DFT results

short-circuited Au/BaTiO3/Au heterostructure (tetragonal P4mm film, all layers (001)-oriented), 17 cation planes thick, ending in TiO2, fcc Au strained to fit the film, abrupt single-domain model, at the interface that the polarization points away from; r²SCAN+rVV10 (remark: not checked against measurements); number of contacts per unit area between film Ti and electrode Au atoms 25.4 per nm²; shortest Ti(film)–Au(electrode) distance 3.23 Å; average length of interfacial contacts between Ti atoms of the film and Au atoms of the electrode 3.23 Å